Simulation summary

Compound  Space group  Case  Method  Remark  Defect formation energy [eV]
Ga9ScY2  P4/mmm  neutral gallium vacancy (site 3 of 4), 48-atom cell, from the pure elements  r2SCAN+SOC  doubtful: it includes the strain energy of another functional's geometry  0.70
O6RhRuSr2  R-3  neutral hydrogen interstitial, 30-atom cell, from the pure elements  r2SCAN+D3(BJ)-ATM  doubtful: it includes the strain energy of another functional's geometry  0.14
Fe2MgPd9  P4/mmm  neutral palladium vacancy (site 1 of 4), 48-atom cell, from the pure elements  DFT-r2SCAN  -  1.45
BiCa3O6  R-3  neutral bismuth vacancy (site 2 of 2), 40-atom cell, from the pure elements  r2SCAN+rVV10  doubtful: it includes the strain energy of another functional's geometry  4.46
Al2PAs  R-3m  neutral As vacancy, 32-atom cell, from the pure elements  DFT-PBEsol  -  1.13
AlGa2In5N8  P3m1  neutral gallium vacancy (site 2 of 2), 48-atom cell, from the pure elements  DFT-PBEsol  -  6.86
Au2BiCu4Sn5  P3m1  neutral gold vacancy (site 1 of 2), 36-atom cell, from the pure elements  SOGGA  doubtful: it includes the strain energy of another functional's geometry  1.24
LaSSeY  R3m  neutral yttrium vacancy, 28-atom cell, from the pure elements  DFT-PBEsol  -  2.24
Mo2STe3  P3m1  neutral tellurium vacancy (site 4 of 6), 36-atom cell, from the pure elements  rVV10  -  2.21
Al9Mo2Ni  P1  neutral aluminum-on-molybdenum antisite (next to 9 Al and 3 Ni), 36-atom cell, from the pure elements  DFT-r2SCAN  -  -0.16
AlN2Ti  I-42d  neutral aluminum vacancy, 32-atom cell, from the pure elements  DFT-PBEsol  -  2.07
CdTe5Zn4  Cm  neutral tellurium interstitial, 30-atom cell, from the pure elements  DFT (LDA)  doubtful: it includes the strain energy of another functional's geometry  1.96
AtCsMnO6  P312  neutral cesium interstitial, 27-atom cell, from the pure elements  DFT-r2SCAN  -  -2.50
In6N2PAs3  P1  neutral N vacancy (site 2 of 2), 24-atom cell, from the pure elements  r2SCAN+SOC  doubtful: it includes the strain energy of another functional's geometry  0.56
Au3Cu2In3Pd  P-62m  neutral gold-on-indium antisite, 27-atom cell, from the pure elements  WC  doubtful: it includes the strain energy of another functional's geometry  0.15
Ge2MgSrZn2  P-3m1  neutral germanium vacancy, 24-atom cell, from the pure elements  DFT-HSE06  doubtful: it includes the strain energy of another functional's geometry  1.33